Calculated properties

a learned potential, harmonic, on a structure that the potential relaxed and DFT didn't gives LaLuPbS4 (space group Pnma) (element: Pb) a lowest zone-center optical phonon frequency (MLIP, imaginary shown as negative) of 28 1/cm, a maximum phonon frequency at Γ from a machine-learned interatomic potential (no NAC) of 319 1/cm, a lowest phonon frequency at cell-doubling wavevectors from a machine-learning potential (negative if imaginary) of 22 1/cm, a wavenumber of the largest imaginary mode from a machine-learned force field (written as negative, 0 if absent) of 0 1/cm, a highest phonon frequency from a machine-learned interatomic potential of 322 1/cm and a first moment of the normalised phonon DOS from a machine-learned potential of 167 1/cm.
a learned potential, harmonic, on a structure that the potential relaxed and DFT didn't predicts that HLu3Si5 (space group P-62m) (element: Si) has a lowest zone-center optical phonon frequency (MLIP, imaginary shown as negative) of 100 1/cm, a maximum phonon frequency at Γ from a machine-learned interatomic potential (no NAC) of 1013 1/cm, a lowest phonon frequency at cell-doubling wavevectors from a machine-learning potential (negative if imaginary) of 72 1/cm, a wavenumber of the largest imaginary mode from a machine-learned force field (written as negative, 0 if absent) of 0 1/cm, a highest phonon frequency from a machine-learned interatomic potential of 1019 1/cm and a first moment of the normalised phonon DOS from a machine-learned potential of 290 1/cm.
PET-OMat, harmonic (on a structure that the potential relaxed and DFT didn't) gives H3HfV (space group P4/nmm) (element: H) a lowest zone-center optical phonon frequency (MLIP, imaginary shown as negative) of 93 1/cm, a maximum phonon frequency at Γ from a machine-learned interatomic potential (no NAC) of 1333 1/cm, a lowest phonon frequency at cell-doubling wavevectors from a machine-learning potential (negative if imaginary) of 42 1/cm, a wavenumber of the largest imaginary mode from a machine-learned force field (written as negative, 0 if absent) of 0 1/cm, a highest phonon frequency from a machine-learned interatomic potential of 1367 1/cm and a first moment of the normalised phonon DOS from a machine-learned potential of 812 1/cm.
a learned potential, harmonic, on a structure that the potential relaxed and DFT didn't predicts that Mo2Tc3Cu3Zn4 (space group P4/mmm) has a lowest zone-center optical phonon frequency (MLIP, imaginary shown as negative) of 56 1/cm, a maximum phonon frequency at Γ from a machine-learned interatomic potential (no NAC) of 258 1/cm, a lowest phonon frequency at cell-doubling wavevectors from a machine-learning potential (negative if imaginary) of -22 1/cm, a wavenumber of the largest imaginary mode from a machine-learned force field (written as negative, 0 if absent) of -22 1/cm and a highest phonon frequency from a machine-learned interatomic potential of 288 1/cm.
PET-MAD, harmonic (on a structure that the potential relaxed and DFT didn't) gives Ac2ClNi2 (space group P-6m2) (element: Cl) a lowest zone-center optical phonon frequency (MLIP, imaginary shown as negative) of 44 1/cm, a maximum phonon frequency at Γ from a machine-learned interatomic potential (no NAC) of 210 1/cm, a lowest phonon frequency at cell-doubling wavevectors from a machine-learning potential (negative if imaginary) of 19 1/cm, a wavenumber of the largest imaginary mode from a machine-learned force field (written as negative, 0 if absent) of 0 1/cm, a highest phonon frequency from a machine-learned interatomic potential of 210 1/cm and a first moment of the normalised phonon DOS from a machine-learned potential of 100 1/cm.
a learned potential, harmonic, on a structure that the potential relaxed and DFT didn't predicts that IrSnTa (space group Pnma) (element: Sn) has a lowest zone-center optical phonon frequency (MLIP, imaginary shown as negative) of 40 1/cm, a maximum phonon frequency at Γ from a machine-learned interatomic potential (no NAC) of 221 1/cm, a lowest phonon frequency at cell-doubling wavevectors from a machine-learning potential (negative if imaginary) of 25 1/cm, a wavenumber of the largest imaginary mode from a machine-learned force field (written as negative, 0 if absent) of 0 1/cm, a highest phonon frequency from a machine-learned interatomic potential of 222 1/cm and a first moment of the normalised phonon DOS from a machine-learned potential of 134 1/cm.
a learned potential, harmonic, on a structure that the potential relaxed and DFT didn't gives Ge4Ir2S5 (space group Cmc21) a lowest zone-center optical phonon frequency (MLIP, imaginary shown as negative) of 72 1/cm, a maximum phonon frequency at Γ from a machine-learned interatomic potential (no NAC) of 413 1/cm, a lowest phonon frequency at cell-doubling wavevectors from a machine-learning potential (negative if imaginary) of 35 1/cm, a wavenumber of the largest imaginary mode from a machine-learned force field (written as negative, 0 if absent) of 0 1/cm, a highest phonon frequency from a machine-learned interatomic potential of 413 1/cm and a first moment of the normalised phonon DOS from a machine-learned potential of 238 1/cm.
a learned potential, harmonic, on a structure that the potential relaxed and DFT didn't predicts that KNaO8S2Sr (space group R3) has a lowest zone-center optical phonon frequency (MLIP, imaginary shown as negative) of 29 1/cm, a maximum phonon frequency at Γ from a machine-learned interatomic potential (no NAC) of 1170 1/cm, a lowest phonon frequency at cell-doubling wavevectors from a machine-learning potential (negative if imaginary) of -27 1/cm, a wavenumber of the largest imaginary mode from a machine-learned force field (written as negative, 0 if absent) of -27 1/cm and a highest phonon frequency from a machine-learned interatomic potential of 1223 1/cm.